Calculated properties

orthorhombic Ba7MgNb16O48 (space group Fmm2) / r2SCANh / theoretical band gap with spin-orbit coupling 3.58 eV / density 5.39 g/cm³ / energy above competing phases 50 meV/atom
half-Heusler ScPtSb (space group F-43m) / HSE06 / theoretical least direct gap 1.40 eV / theoretical band gap with spin-orbit coupling 0.79 eV